DFT results

With HSE12s, we obtain for the (100) surface of Na2CrO4 [I-42m] (13.8 Å film) an electron affinity of 3.54 eV.

Calculations on ordered Ta₀.₂₅Nb₀.₇₅C [#221] with PET-OMAD-S (machine-learned potential) yield a polycrystalline shear modulus in the Voigt-Reuss-Hill approximation of 137.8 GPa, an aggregate Young's modulus Y (VRH) of 354.8 GPa, a highest phonon frequency at q = 0 for the cell used in the calculation of 590.1 1/cm, an energy relative to the composition-weighted average of NbC and TaC in their Fm-3m forms of -3.334 meV atom⁻¹, an isotropic Poisson ratio (VRH) of 0.287 and a longitudinal sound velocity vl (polycrystalline) of 6.944 km/s.

Calculations on Cu_Zn in ordered Mg₀.₆Zn₀.₄ [#12] (substitution level 1/12) with HISS yield a DOS near EF (about ±0.4 eV) of 0.256 states/eV per atom.

With rev-vdW-DF2, we obtain for Sc_Ta in a sheet of MoTaS₂Te₂ (substitution level 1/6) (remark: doubtful) a vacuum work function of 4.96 eV.

Calculations on Pt4As7N [R3] with r2SCAN yield a DOS near EF (about ±0.4 eV) of 0.147 states/eV per atom.

With r2SCAN+rVV10, we obtain for the (010) surface of HfNb2TiO8 [Imm2] (10.1 Å film) (remark: doubtful: a label or description may not fit the structure that was computed) an E_surf of 1.01 J m⁻².

With PBEsol, we obtain for the (100) surface of ZrTi3N4 [I4/mmm] (4.3 Å film) an E_surf of 1.51 J m⁻².

Calculations on Cd_Si (site 3 of 4) in 8H-SiC (with 3.12% cadmium) with PBEsol (remark: doubtful: the moment doesn't fit the electron count, so bands are partly filled on this k-mesh) yield a cell spin magnetic moment of 0.625 μ_B and a maximum atom-resolved spin moment of 0.048 μ_B.

Calculations on CoFeLa₂CGe₂ [#8] with PET-OMat-S (machine-learned potential) yield an atomic volume of 18.4 Å³/atom.

With r2SCAN, we obtain for Hf_Zr in ZrScBa₂O₆ [#225] (substitution level 1/4) (remark: doubtful) a substitution energy E_sub of -0.29 eV.

With HSE06, we obtain for neutral Pdᵢ in Bi₂Pd₅ [#2] (supercell of 28 atoms) a DOS near EF (about ±0.4 eV) of 0.380 states/eV per atom.

With r2SCANh, we obtain for neutral Se_Sb (5-fold site) in KSb₂Se₄ [#2] (supercell of 28 atoms) a calculated ε(lowest unoccupied) − ε(highest occupied) of 0.829 eV, a cell spin magnetic moment of 1 μ_B and a maximum atom-resolved spin moment of 0.306 μ_B.